MnFeCoPd [P4mm, No. 99] | PBEsol | lowest q = 0 optical phonon frequency ν_opt (minus sign if imaginary) 129.1 1/cm
Sn4Zn4Te5Se3 [Cmm2, No. 35] | rev-vdW-DF2 | formation energy -0.31 eV atom⁻¹
Ti6RhCu [Fmmm, No. 69], point defect Ni_Cu, 1 in 4 | PBEsol | D(E) averaged from about 0.4 eV below to about 0.4 eV above EF 1.041 states/eV per atom
Nb2BAs(11-20) surface [P63/mmc, No. 194], 6.7 Å film | HSE06 (remark: doubtful: it includes the strain energy of another functional's geometry) | surface energy γ 2.89 J m-2
In2Ga2AsSb3 [Amm2, No. 38], point defect Sn_Ga (next to 4 Sb), 12.5% Sn | r²SCAN | calculated energy gap between occupied and unoccupied states 0.000 eV
HfTiMoNi, (110)-cut slab, about 9 Å thick | HISS | workfunction 4.38 eV
Pt5Ag [P4/mmm, No. 123], neutral point defect V_Pt (site 1 of 3), 24-atom cell | r²SCAN | D(E) averaged from about 0.4 eV below to about 0.4 eV above EF 1.004 states/eV per atom
SrPd3CuB [P6/mmm], neutral B vacancy, 36-atom cell, from the pure elements | r²SCAN | E_f 0.67 eV
Mg2YPd4Al(11-20) surface [R-3m, No. 166], 9.0 Å film | r²SCAN+D3(BJ) | workfunction 3.89 eV
Be2HgZnSe4(010) surface [Cm, No. 8], 3.9 Å film | r²SCAN | surface energy γ 0.21 J m-2
Rb2NiBr5(100) surface [I4mm, No. 107], 11.1 Å film | HSE06 | average nearest-neighbor distance 2.684 Å | z_max − z_min of the slab's atomic positions 10.75 Å | shortest nearest-neighbor distance 2.366 Å
CaCr2HfO6 [R3, No. 146] | DD-r²SCANH | calculated largest energy gap near the Fermi level 4.708 eV | calculated energy gap between occupied and unoccupied states 4.708 eV | max. atomic spin moment ms 2.576 μ_B
CoIn5 [I4/mcm], (100) surface, 3.5 Å film | r²SCAN (remark: doubtful) | magnetic moment per atom 0.24 μ_B/atom
MoSi2-type Au2Al [I4/mmm], (101) surface, 6.2 Å film | HISS | workfunction 4.57 eV
Ti3B4 [C2/m, No. 12], point defect Au_Ti (7-fold site), 1 in 15 | optB88-vdW | D(E) averaged from about 0.4 eV below to about 0.4 eV above EF 0.368 states/eV per atom
Ag2ZnF5(001) surface [Cmcm, No. 63], 15.9 Å film | HISS | D(E) averaged from about 0.2 eV below to about 0.2 eV above EF 0.416 states/eV per atom
BaSbO3 [C2/m, No. 12] | r²SCAN | average bond length from Sb to its 6 closest atoms 2.124 Å
YSc2Al2N5 [C2/m, No. 12] | PBEsol (remark: doubtful) | electron effective mass m* 0.36 mₑ
orthorhombic CaGeO3 perovskite, point defect Sn_Ca, 1 in 8 | HISS+SOC | calculated energy gap between occupied and unoccupied states 2.651 eV
LaYS2 [R-3m], (11-20) surface, 5.9 Å film | MS-PBEl | D(E) averaged from about 0.2 eV below to about 0.2 eV above EF 0.497 states/eV per atom
Ta5WMo6 [Immm, No. 71] | r²SCAN | cell length a 4.531 Å | lattice constant b 6.410 Å | c 13.61 Å
AgCu3 [P4/nmm, No. 129] | MACE-MPA-0 (machine-learned potential) | atomic volume 13.6 Å^3/atom
Ta2BP(11-20) surface [P63/mmc, No. 194], 6.6 Å film | r²SCAN+SOC (remark: doubtful: it includes the strain energy of another functional's geometry) | surface energy γ 3.21 J m-2
LaPd2Al4Si [P4/nmm, No. 129] | r²SCAN | cell length a 5.978 Å | c 8.285 Å
A15 Cr3Si, point defect Mn_Si, 1 in 8 | PBEsol | D(E) averaged from about 0.4 eV below to about 0.4 eV above EF 0.765 states/eV per atom | spin polarization P close to the Fermi level 1.70 % | total spin magnetic moment of the cell 1.803 μ_B | max. atomic spin moment ms 1.292 μ_B
RhAl3 [P63/mmc] | MS0 | D(E) averaged from about 0.2 eV below to about 0.2 eV above EF 0.209 states/eV per atom
MgSc2Ge2(100) surface [P4/mbm, No. 127], 13.9 Å film | LDA | workfunction 3.37 eV
Ag2Zn3Al2 [C2/m], neutral Zn vacancy (next to 4 Ag, 3 Al and 5 Zn), 28-atom cell, from the pure elements | HSE06 (remark: doubtful: it includes the strain energy of another functional's geometry) | E_f 0.36 eV
Zr3PtPd2Zn3(10-10) surface [P-62m, No. 189], 6.2 Å film | PBEsol+DMFT | largest long-lived d-shell local moment in the paramagnetic state 0.017 μ_B | largest equal-time local magnetic moment of any d shell 0.750 μ_B | ratio of the quasiparticle effective mass to the band mass 1.003
orthorhombic SiP2 [Pnma], sheet, 2 layers | rVV10 | electron affinity χ 4.34 eV
Mg3Ir2ZnSi2 [P3m1, No. 156] | HSE06 | D(E) averaged from about 0.4 eV below to about 0.4 eV above EF 0.213 states/eV per atom
ordered Hf0.8Zr0.2C [I4/mmm, No. 139] | PET-OMat-S (machine-learned potential) | incompressibility 231 GPa